Calculated properties

Cd4MgS5 (I-4, no. 82) was studied in HSEsol, where its net magnetic moment equals 0.00 μB/atom. Within r2SCAN, BaEuAl4O8 (P-31m) is found to have a density of 4.60 g/cm³, an energy above competing phases of 17 meV/atom and a cohesive energy of 6.25 eV/atom.